* Al3 Ni1 (Pm-3m, cubic), (111) surface plane, 8.9 Å film: PBE mean distance to the nearest neighbour 2.610 Å, distance between the film's outermost nuclei 6.814 Å, shortest distance between two atoms 2.545 Å
* Ag3 Ba2 La1 O7 (Pmmm, orthorhombic), nitrogen-for-oxygen substitution (site 1 of 4), 14.3% N: revPBE density of states within about 0.4 eV of the Fermi level 0.484 states/eV per atom
* Ge2 Ni1 Pd1 (Pmc2₁, orthorhombic), (010) surface plane, 6.0 Å film: PBEsol density of states within about 0.2 eV of the Fermi level 0.584 states/eV per atom
* wurtzite aluminium arsenide (P6₃mc, hexagonal), (11-20) surface plane, 16.2 Å film: PBEsol ionization energy 5.35 eV; vs observed: AlAs (F-43m): ionisation energy 6 eV